Relaxed structures from a DFT study of these cases:
- (cyclopentadienyl)tris(dimethylamido)hafnium adsorbed on a full inhibitor layer of butyltrihydroxysilane (bound by Si(nBu)(OH)3 → SiC4H11O3* + ½ H2; 5.4 per nm²) on bare W(110)
- the reaction [C4H11O3Si]H* + HfCp(NMe2)3 → [C4H11O3Si]Hf(C5H5)(NMe2)2* + HNMe2 (HfCp(NMe2)3 = (cyclopentadienyl)tris(dimethylamido)hafnium) at a full inhibitor layer of butyltrihydroxysilane (bound by Si(nBu)(OH)3 → SiC4H11O3* + ½ H2; 5.4 per nm²) on bare W(110)
- the reaction HfCp(NMe2)3 → C11H22HfN3* + H* (by C-H scission; HfCp(NMe2)3 = (cyclopentadienyl)tris(dimethylamido)hafnium) at a full inhibitor layer of butyltrihydroxysilane (bound by Si(nBu)(OH)3 → SiC4H11O3* + ½ H2; 5.4 per nm²) on bare W(110)
- the reaction HfCp(NMe2)3 → Hf(C5H5)(NMe2)2* + NMe2* (HfCp(NMe2)3 = (cyclopentadienyl)tris(dimethylamido)hafnium) at a full inhibitor layer of butyltrihydroxysilane (bound by Si(nBu)(OH)3 → SiC4H11O3* + ½ H2; 5.4 per nm²) on bare W(110)
- (cyclopentadienyl)tris(dimethylamido)hafnium adsorbed on a full inhibitor layer of butyltrihydroxysilane (bound by Si(nBu)(OH)3 → SiC4H11O3* + ½ H2; 5.4 per nm²), less one molecule per cell, on bare W(110)
- the reaction [C4H10O3Si]H* + HfCp(NMe2)3 → [C4H10O3Si]Hf(C5H5)(NMe2)2* + HNMe2 (HfCp(NMe2)3 = (cyclopentadienyl)tris(dimethylamido)hafnium) at a full inhibitor layer of butyltrihydroxysilane (bound by Si(nBu)(OH)3 → SiC4H11O3* + ½ H2; 5.4 per nm²), less one molecule per cell, on bare W(110)
- the reaction HfCp(NMe2)3 → C11H22HfN3* + H* (by C-H scission; HfCp(NMe2)3 = (cyclopentadienyl)tris(dimethylamido)hafnium) at a full inhibitor layer of butyltrihydroxysilane (bound by Si(nBu)(OH)3 → SiC4H11O3* + ½ H2; 5.4 per nm²), less one molecule per cell, on bare W(110)
- the reaction HfCp(NMe2)3 → Hf(C5H5)(NMe2)2* + NMe2* (HfCp(NMe2)3 = (cyclopentadienyl)tris(dimethylamido)hafnium) at a full inhibitor layer of butyltrihydroxysilane (bound by Si(nBu)(OH)3 → SiC4H11O3* + ½ H2; 5.4 per nm²), less one molecule per cell, on bare W(110)

They can include metastable forms and reference structures, such as a clean host or a free molecule. Learned potentials proposed many of the starting structures, and made any amorphous part.

A slab (C39H100HfN3O21Si7W84), relaxed in r2SCAN+rVV10 with the first 42 atoms held:
255
Lattice="12.9382 0 0 -5.9863 11.47 0 0 0 35" pbc="T T F"
W 3.862 0.273 6
W 11.586 0.819 6
W 6.373 1.365 6
W 1.159 1.912 6
W 8.883 2.458 6
W 3.669 3.004 6
W -1.545 3.55 6
W 6.179 4.096 6
W 0.965 4.643 6
W 8.69 5.189 6
W 3.476 5.735 6
W -1.738 6.281 6
W 5.986 6.827 6
W 0.772 7.374 6
W 8.497 7.92 6
W 3.283 8.466 6
W -1.931 9.012 6
W 5.793 9.558 6
W 0.579 10.104 6
W -4.635 10.651 6
W 3.09 11.197 6
W 0 0 8.235
W 7.724 0.546 8.235
W 2.51 1.092 8.235
W 10.235 1.639 8.235
W 5.021 2.185 8.235
W -0.193 2.731 8.235
W 7.531 3.277 8.235
W 2.317 3.823 8.235
W 10.042 4.37 8.235
W 4.828 4.916 8.235
W -0.386 5.462 8.235
W 7.338 6.008 8.235
W 2.124 6.554 8.235
W -3.09 7.101 8.235
W 4.635 7.647 8.235
W -0.579 8.193 8.235
W 7.145 8.739 8.235
W 1.931 9.285 8.235
W -3.283 9.832 8.235
W 4.441 10.378 8.235
W -0.772 10.924 8.235
W 3.854 0.283 10.449
W 3.674 3.012 10.45
W 3.282 8.478 10.449
W 11.585 0.806 10.452
W 6.373 1.359 10.479
W 1.169 1.931 10.454
W 8.894 2.461 10.473
W -1.537 3.553 10.478
W 6.187 4.095 10.474
W 0.974 4.658 10.465
W 8.696 5.178 10.48
W 3.481 5.735 10.466
W -1.743 6.279 10.485
W 5.991 6.826 10.47
W 0.762 7.384 10.465
W 8.49 7.899 10.483
W -1.94 9.012 10.479
W 5.788 9.542 10.461
W 0.566 10.111 10.475
W -4.641 10.632 10.455
W 3.09 11.201 10.483
W 0.017 0.002 12.577
W 7.737 0.556 12.631
W 2.496 1.076 12.581
W 4.99 2.123 12.632
W -0.152 2.707 12.578
W 4.84 4.877 12.636
W 2.146 6.587 12.606
W -3.308 9.845 12.596
W 10.289 1.67 12.714
W 7.525 3.306 12.699
W 2.326 3.799 12.715
W 10.077 4.374 12.674
W -0.33 5.429 12.687
W 7.286 6.021 12.698
W -3.124 7.107 12.707
W 4.637 7.662 12.669
W -0.607 8.165 12.652
W 7.14 8.787 12.692
W 1.899 9.297 12.692
W 4.434 10.41 12.659
W -0.805 10.905 12.75
O 4.622 7.547 14.737
O 1.798 9.395 14.732
O 7.356 3.226 14.777
O 2.419 3.989 14.829
O 7.084 6.186 14.804
O 2.3 6.66 14.778
O -0.589 10.87 14.809
O 7.882 0.703 14.908
O 10.261 1.738 14.866
O 5.02 1.98 14.886
O 10.182 4.281 14.93
O 4.869 4.543 14.905
O 0.106 5.318 14.918
O -0.529 8.231 14.91
O 4.122 10.524 14.878
H 7.683 1.702 14.955
H 3.878 4.261 14.992
H 8.393 6.649 14.961
H 3.245 6.999 14.965
O 6.931 8.763 14.966
H 3.46 9.8 15.022
H 5.285 1.031 15.072
H 10.176 3.28 15.119
O -3.502 6.808 15.081
H -1.472 8.222 15.134
H -0.511 1.786 15.266
Si 5.874 3.313 15.419
Si 1.68 5.283 15.44
Si 6.095 7.364 15.372
Si 0.324 9.635 15.353
Si 9.451 0.486 15.456
H 1.223 1.881 15.482
H -0.51 5.837 15.494
H 7.707 8.984 15.522
H -5.579 11.073 15.484
H 3.221 0.366 15.954
C 0.289 1.651 16.003
Si 9.933 5.525 15.968
C 0.294 0.178 16.416
O -1.604 6.165 16.581
H -0.21 3.606 16.667
H 6.28 11.326 16.814
O 3.08 0.34 16.912
H -3.31 9.053 16.892
O -4.185 9.424 17.036
C 0.109 2.663 17.124
H 8.584 3.986 17.242
C 5.916 7.134 17.2
C 0.474 9.674 17.202
C 9.465 0.14 17.288
C 6.068 3.277 17.254
C 1.975 5.45 17.284
H 5.568 6.096 17.296
H 6.935 2.628 17.42
C 8.961 4.99 17.447
H -1.247 5.754 17.376
H 2.746 6.231 17.352
H 0.975 10.624 17.419
H 3.138 10.566 17.351
Si -4.264 11.059 17.447
H 4.037 8.196 17.472
H 1.179 8.891 17.508
H -1.587 10.195 17.491
H 10.523 0.081 17.561
H 1.075 2.856 17.591
H 6.395 4.268 17.577
H 2.466 4.526 17.606
H 8.072 5.614 17.553
H 6.908 7.157 17.658
H 4.572 1.812 17.78
H 11.04 2.189 17.779
H 4.067 3.46 18.031
H 0.33 6.683 17.974
C 4.977 8.023 18.014
C -0.82 9.629 18.021
C 4.924 2.785 18.129
H -1.168 8.588 18.114
H 8.908 2.018 18.242
C -0.889 2.253 18.189
H 5.421 9.018 18.154
H 7.647 0.808 18.255
H 0.149 4.946 18.302
C 0.866 5.778 18.284
C 8.728 0.944 18.359
H -0.628 1.279 18.609
H 10.619 4.308 18.652
C 9.766 4.984 18.753
H -2.747 5.978 18.939
H 2.219 2.029 18.956
H -0.904 2.962 19.02
H 4.123 6.44 19.149
O -4.301 11.206 19.057
H 8.392 7.362 19.168
H 7.369 8.802 19.295
H -0.356 11.299 19.274
C 4.68 7.359 19.356
C -0.651 10.252 19.406
H 6.283 2.133 19.642
C 5.338 2.683 19.597
H -3.244 9.238 19.601
C 9.183 0.499 19.748
H 8.357 3.676 19.694
H 6.148 4.698 19.706
C 1.359 5.996 19.713
H 1.785 6.996 19.788
H 5.621 7.022 19.801
C 8.037 8.145 19.845
H 1.356 9.568 19.766
H 3.253 10.876 19.752
H 10.21 0.844 19.887
C 2.118 2.589 19.88
H 1.127 3.073 19.898
H 2.857 3.397 19.864
H 2.169 5.298 19.935
H 3.027 8.636 19.894
H -1.607 10.294 19.94
C 8.951 4.552 19.966
H 4.606 2.084 20.144
H 5.824 10.55 20.054
H 8.225 5.334 20.209
C 0.379 9.519 20.246
C 5.512 4.029 20.287
H 4.552 4.534 20.419
C 3.917 8.208 20.354
H 0.115 8.465 20.352
N -3.785 8.916 20.4
H -0.615 6.445 20.483
H -2.608 7.167 20.635
C 0.249 5.824 20.736
H 7.495 7.67 20.661
H 4.514 9.036 20.73
H -0.095 4.787 20.765
H 7.318 0.557 20.861
C 8.334 0.949 20.927
H -0.787 1.607 20.875
N 2.325 1.731 21.019
H 8.262 2.035 20.991
H 10.471 3.394 20.99
C 6.19 10.853 21.023
Hf -4.298 11.245 21.115
C 9.804 4.237 21.188
H 3.591 7.619 21.215
C -2.925 8.044 21.206
H 0.485 9.941 21.244
H 5.965 3.918 21.277
C 12.344 0.718 21.456
H -2.513 5.087 21.475
H -2.054 8.6 21.545
H 4.595 0.747 21.723
H 0.571 6.099 21.743
H 8.768 0.593 21.865
H 9.187 3.97 22.047
H 3.377 3.181 22.136
H -3.479 7.695 22.078
H 6.582 8.923 22.077
C 6.611 10.001 22.077
C 2.481 2.546 22.206
H 1.621 3.224 22.351
N -2.798 10.87 22.527
C 4.455 0.106 22.59
H -0.687 10.873 22.643
C -0.07 0.691 22.766
H 2.578 1.929 23.1
C 7.034 10.816 23.148
H 0.188 1.552 23.362
H 4.524 0.734 23.494
H -3.745 9.341 23.641
C -2.88 10 23.683
H -1.988 9.358 23.77
H 7.406 10.474 24.1
H -2.94 10.576 24.622

A slab (C37H93HfN2O21Si7W84), relaxed in r2SCAN+rVV10 with the first 42 atoms held:
245
Lattice="12.9382 0 0 -5.9863 11.47 0 0 0 35" pbc="T T F"
W 3.862 0.273 6
W 11.586 0.819 6
W 6.373 1.365 6
W 1.159 1.912 6
W 8.883 2.458 6
W 3.669 3.004 6
W -1.545 3.55 6
W 6.179 4.096 6
W 0.965 4.643 6
W 8.69 5.189 6
W 3.476 5.735 6
W -1.738 6.281 6
W 5.986 6.827 6
W 0.772 7.374 6
W 8.497 7.92 6
W 3.283 8.466 6
W -1.931 9.012 6
W 5.793 9.558 6
W 0.579 10.104 6
W -4.635 10.651 6
W 3.09 11.197 6
W 0 0 8.235
W 7.724 0.546 8.235
W 2.51 1.092 8.235
W 10.235 1.639 8.235
W 5.021 2.185 8.235
W -0.193 2.731 8.235
W 7.531 3.277 8.235
W 2.317 3.823 8.235
W 10.042 4.37 8.235
W 4.828 4.916 8.235
W -0.386 5.462 8.235
W 7.338 6.008 8.235
W 2.124 6.554 8.235
W -3.09 7.101 8.235
W 4.635 7.647 8.235
W -0.579 8.193 8.235
W 7.145 8.739 8.235
W 1.931 9.285 8.235
W -3.283 9.832 8.235
W 4.441 10.378 8.235
W -0.772 10.924 8.235
W 3.853 0.284 10.446
W 3.673 3.013 10.449
W 3.28 8.478 10.448
W 11.585 0.807 10.454
W 6.375 1.36 10.477
W 1.168 1.931 10.455
W 8.894 2.461 10.476
W -1.537 3.552 10.48
W 6.189 4.095 10.475
W 0.972 4.658 10.468
W 8.697 5.178 10.482
W 3.479 5.736 10.464
W -1.743 6.277 10.488
W 5.991 6.826 10.468
W 0.76 7.382 10.467
W 8.49 7.899 10.48
W -1.94 9.009 10.477
W 5.787 9.544 10.461
W 0.567 10.11 10.472
W -4.641 10.633 10.454
W 3.091 11.201 10.484
W 0.017 0.001 12.579
W 7.74 0.56 12.633
W 2.497 1.076 12.582
W 4.993 2.127 12.627
W -0.152 2.707 12.582
W 4.843 4.879 12.634
W 2.141 6.585 12.61
W -3.309 9.845 12.59
W 10.292 1.667 12.715
W 7.522 3.305 12.709
W 2.328 3.801 12.71
W 10.07 4.373 12.678
W -0.332 5.428 12.696
W 7.289 6.022 12.696
W -3.121 7.109 12.707
W 4.636 7.659 12.662
W -0.608 8.162 12.657
W 7.14 8.79 12.689
W 1.899 9.295 12.686
W 4.433 10.407 12.663
W -0.804 10.905 12.734
O 4.623 7.523 14.718
O 1.798 9.399 14.732
O 7.338 3.227 14.812
O 2.444 3.995 14.822
O 7.092 6.197 14.8
O 2.3 6.662 14.787
O -0.581 10.881 14.771
O 7.886 0.706 14.902
O 10.278 1.735 14.868
O 5.006 1.993 14.855
O 10.113 4.266 14.934
O 4.871 4.555 14.876
H 8.418 6.7 14.94
O -0.526 8.238 14.923
O 6.91 8.769 14.949
O 4.105 10.515 14.895
H 7.672 1.701 14.967
H 3.872 4.278 14.97
O 0.12 5.292 14.952
H 3.252 6.997 14.959
H 3.405 9.816 15.018
H 5.24 1.044 15.067
H 10.135 3.261 15.114
O -3.481 6.825 15.059
H -1.462 8.215 15.171
H -0.38 1.988 15.304
Si 0.323 9.652 15.344
Si 5.847 3.317 15.424
Si 6.092 7.362 15.367
H -5.662 11.167 15.381
Si 9.454 0.49 15.455
H 1.361 1.949 15.522
Si 1.702 5.279 15.453
H 7.652 9.016 15.538
H -0.525 5.736 15.559
H -2.658 11.302 15.597
C 0.413 1.735 16.023
Si 9.868 5.515 15.96
C 0.333 0.245 16.337
O 3.199 0.003 16.544
O -1.648 6.061 16.609
H 0.292 3.671 16.837
H 6.342 11.446 16.824
H 3.851 8.029 17.147
O -4.397 9.393 17.129
C 0.283 2.653 17.223
H 7.772 5.527 17.173
C 5.874 7.242 17.206
H -3.594 8.863 17.169
C 0.403 9.777 17.191
C 9.434 0.218 17.299
H 11.083 2.455 17.348
C 5.839 3.3 17.283
C 2.014 5.425 17.302
H -1.72 9.406 17.306
Si -4.19 11.056 17.26
H 8.631 4.051 17.445
C 8.765 5.134 17.394
H 2.825 6.16 17.381
H 5.644 6.195 17.437
H 2.992 10.701 17.44
H 0.569 10.842 17.397
H 4.879 1.38 17.544
H -1.366 5.694 17.451
H 10.482 0.08 17.585
H 3.778 2.71 17.634
H 6.829 2.993 17.628
H 5.719 4.328 17.635
H 1.295 9.254 17.551
H 2.433 4.477 17.653
H 6.81 7.473 17.726
H 5.036 9.174 17.685
H 0.388 6.745 17.81
C 4.754 8.118 17.765
C 4.787 2.397 17.931
H 1.157 2.55 17.875
H 9.064 2.243 17.977
C -0.993 2.454 18.02
C -0.842 9.306 17.952
H 7.695 1.169 18.164
H 0.117 5.049 18.225
C 0.866 5.852 18.22
H -0.751 8.242 18.185
C 8.786 1.22 18.253
H 11.955 1.505 18.559
C 9.267 5.657 18.746
H -3.346 6.704 18.663
O 1.926 0.038 18.812
H -1.144 3.24 18.769
H -1.426 11.109 18.928
H 10.166 5.097 19.046
H 6.433 9.834 18.988
H 3.986 6.76 19.237
C 4.418 7.767 19.209
C -1.105 10.107 19.222
H 2.553 8.87 19.263
C 4.894 2.368 19.454
H 0.968 10.578 19.594
H 10.282 0.873 19.731
C 9.194 0.991 19.707
H 5.871 1.953 19.73
C 1.222 6.124 19.678
H 7.427 6.259 19.68
H 1.789 7.051 19.745
H 4.16 1.657 19.848
H 3.767 4.186 19.803
H 5.506 4.425 19.836
H 7.777 4.555 19.828
H 5.34 7.711 19.796
C 3.477 8.777 19.837
H -1.954 9.67 19.761
H 3.942 9.76 19.848
C 8.237 5.546 19.865
H 0.709 3.367 19.978
H 8.45 8.397 19.975
C 6.713 9.783 20.029
H 8.773 0.046 20.059
H 2.188 2.416 20.075
C 4.711 3.729 20.112
H 1.88 5.335 20.053
C 0.099 10.214 20.143
H -0.709 6.989 20.173
H 9.295 3.046 20.35
C 8.805 2.117 20.648
H 7.727 2.294 20.647
H -0.568 5.276 20.574
C -0.022 6.225 20.552
C 7.785 9.019 20.555
H 0.369 9.25 20.584
C 1.329 2.771 20.659
Hf -4.512 11.384 20.75
H 3.211 8.521 20.866
H -0.092 10.919 20.952
H 5.287 11.167 21.019
C 6.117 10.484 21.096
N 0.582 1.67 21.233
H 4.706 3.653 21.202
C 8.847 5.781 21.239
H -1.264 2.69 21.267
H 9.389 6.73 21.276
H 1.719 3.449 21.434
H 9.564 4.994 21.487
H 0.226 6.487 21.583
H 9.104 1.901 21.677
C -0.573 2.162 21.942
N -2.825 11.352 21.95
H 8.086 5.802 22.021
C 7.835 9.246 21.951
H -2.304 9.302 21.969
H 3.14 1.98 22.22
C 6.817 10.165 22.282
H 11.819 1.35 22.42
H 4.709 1.219 22.497
C 3.621 1.088 22.618
H -4.402 8.809 22.641
C -2.185 10.207 22.567
H -0.281 2.876 22.726
H -1.107 10.37 22.688
H 6.618 10.561 23.267
H -2.586 10.007 23.575
H 3.417 1.056 23.701
